Calculated properties

| Formula | Space group | System | Functional | Volume per atom [Å³/atom] |
|---|---|---|---|---|
| CuInI4 | P2/m | - | r²SCAN+D4 | 33.7 |
| LiLa<sub>3</sub>In<sub>4</sub> | I4mm | - | SevenNet-0 (machine-learned potential) | 29.1 |
| ZrSnS<sub>4</sub> | P-3m1 | - | r²SCAN+D3(BJ) | 22.8 |
| HfSnO<sub>4</sub> | P-4m2 | - | GGA-PBE | 11.7 |
| NbIn7 | Im-3m | - | MACE-MPA-0 (machine-learned potential) | 24.4 |
| Ti<sub>3</sub>Sn | Pm-3m | uniaxial strain ∥ [001]: +0.75% | GGA-PBE | 18.1 |
| Cu6ZnBi | Pmm2 | +2% biaxial strain in the (010) plane | r²SCAN | 14.0 |
| Tl2SnF6 | P-3m1 | - | SevenNet-0 (machine-learned potential) | 18.2 |